DFT results

When rhombohedral Sn2Ni3 [No. 166] is calculated with GGA-PBEsol, the elastic constant C33 is 200.2 GPa, the elastic constant C44 is 53.25 GPa, the Poisson's ratio (Hill average) is 0.305, the longitudinal speed of sound in a polycrystal is 4.834 km/s, the transverse speed of sound in a polycrystal is 2.559 km/s and the elastic Debye temperature is 344.1 K.
We ran r2SCAN meta-GGA on the (010) facet of monoclinic ordered CdS0.4Se0.4Te0.2 [No. 8] (6.4 Å film) and found that its ionization potential is 5.9 eV.